First-principles data

cubic Na2UBr6 (Fm-3m) was studied in DFT (r2SCAN) (remark: doubtful: the cells may be in different spin or electronic states, so their differences needn't come from the stated change), where its energy of formation equals -1.64 eV/atom.

ScPS4 (P-1) (-2.25% biaxial strain in the (001) plane, other dimensions held) was studied in MN15, where its calculated smallest direct gap equals 4.571 eV.